Calculated properties

- trigonal SnWSSe3 (P3m1, trigonal): SCAN density of states N(E) averaged over approximately E_F ± 0.2 eV 0.104 states/eV per atom
- Heusler MnCo2Si, -1% (001) biaxial strain: DFT-HSE06 density of states N(E) averaged over approximately E_F ± 0.2 eV 0.215 states/eV per atom, DOS spin polarization near E_F 61.02 %, maximum site-projected spin moment 3.454 μ_B, E_strain 2.504 meV atom⁻¹, mean biaxial stress (tension positive) -3.497 GPa; vs experimental value: unstrained MnCo2Si (L21, Fm-3m): ordered moment 3.6 μB (for Mn)
- V5Cr (P4/mmm): DFT-HSE06 density of states N(E) averaged over approximately E_F ± 0.2 eV 1.084 states/eV per atom
- orthorhombic Ta2FeCoPd4 (Cmmm, orthorhombic): DFT-HSE06 density of states N(E) averaged over approximately E_F ± 0.2 eV 0.439 states/eV per atom, DOS spin polarization near E_F -70.68 %, maximum site-projected spin moment 3.342 μ_B
- hexagonal Sn2CGe (P63mc, hexagonal), -3.6% (10-10) biaxial strain: r2SCAN+SOC density of states N(E) averaged over approximately E_F ± 0.2 eV 0.145 states/eV per atom, E_strain 30.24 meV atom⁻¹, mean biaxial stress (tension positive) -6.379 GPa
- cubic ordered Hf0.5Zr0.5Mn2 (F-43m, cubic), uniaxial strain ∥ [110]: +1%, transverse dimensions constant: AM05 density of states N(E) averaged over approximately E_F ± 0.2 eV 1.099 states/eV per atom, DOS spin polarization near E_F 38.00 %, maximum site-projected spin moment 0.859 μ_B
- tetragonal Ti2IrAg (P4/mmm, tetragonal), in the unit cell of Sc2IrAg: DFT-PBEsol density of states N(E) averaged over approximately E_F ± 0.2 eV 1.150 states/eV per atom, average band velocity magnitude at E_F 2.465 10⁵ m/s
- CSi3 (P-6m2), +2.25% biaxial strain in the (0001) plane, other dimensions held: GFN1-xTB (tight binding) density of states N(E) averaged over approximately E_F ± 0.2 eV 0.057 states/eV per atom, E_strain 12.13 meV atom⁻¹, mean biaxial stress (tension positive) 5.173 GPa
- L10 VPt, ε_[001] = -2%, uniaxial: TPSS density of states N(E) averaged over approximately E_F ± 0.2 eV 0.702 states/eV per atom, average band velocity magnitude at E_F 4.429 10⁵ m/s
- cubic ordered W0.625Mo0.375 (Im-3m, cubic): DFT-HSE06 (remark: doubtful) density of states N(E) averaged over approximately E_F ± 0.2 eV 0.369 states/eV per atom
- tetragonal Rh3CuTi4 (P4/mmm, tetragonal): BLYP density of states N(E) averaged over approximately E_F ± 0.2 eV 1.103 states/eV per atom
- D022 VNi3, ε_[001] = +1.6%, uniaxial: r2SCAN-L density of states N(E) averaged over approximately E_F ± 0.2 eV 0.698 states/eV per atom, average band velocity magnitude at E_F 2.679 10⁵ m/s, E_strain 2.182 meV atom⁻¹, uniaxial stress σ (positive in tension) 3.265 GPa
- Ti4CN2 (I4/mmm), on the lattice of Hf4CN2: r2SCAN+SOC density of states N(E) averaged over approximately E_F ± 0.2 eV 0.730 states/eV per atom
- orthorhombic ZrNiGeSi (Pmn21, orthorhombic): WC density of states N(E) averaged over approximately E_F ± 0.2 eV 0.273 states/eV per atom
- cubic CoAl2 (Fm-3m, cubic): OFR2 density of states N(E) averaged over approximately E_F ± 0.2 eV 0.626 states/eV per atom, average band velocity magnitude at E_F 5.658 10⁵ m/s
- ZrV3 (Fm-3m): OFR2 density of states N(E) averaged over approximately E_F ± 0.2 eV 1.722 states/eV per atom, average band velocity magnitude at E_F 3.332 10⁵ m/s